First-principles data

- alpha-Al2O3 (R-3c), Zn on Al's site next to interstitial H, charge -1, spin 1/2, about C3 symmetry, nucleus: H with 1 Zn at 1.77 Å and 1 Al at 1.95 Å, part of the defect and with the most spin: DD-PBE0 on HSE06 geometries (remark: this charge is never the stable one) isotropic ¹H hyperfine coupling a 1388 MHz, axial ¹H hyperfine coupling b (A∥ = a + 2b) 6.28 MHz, net spin on the atom (in its Voronoi cell) 0.645 electrons